Calculated properties

According to DFT (r2SCAN), Cr on the Y site (Cr_Y) in YAG (Al₅Y₃O₁₂) [#230] (remark: this charge state isn't settled) has a net atomic charge of Cr from Bader analysis, defect charge state +3 of 2.17 e.
At the DFT (r2SCAN) level, Cr on B's site in Al7BN8 [Cm] (an ordered alloy) shows a net atomic charge of Cr from Bader analysis, defect charge state +3 of 1.91 e, a net atomic charge of Cr from Bader analysis, defect charge state +2 of 1.85 e, a net atomic charge of Cr from Bader analysis, defect charge state +1 of 1.76 e, a net atomic charge of Cr from Bader analysis, defect charge state 0 of 1.60 e, a net atomic charge of Cr from Bader analysis, defect charge state -1 of 1.29 e and a net atomic charge of Cr from Bader analysis, defect charge state -2 of 0.87 e.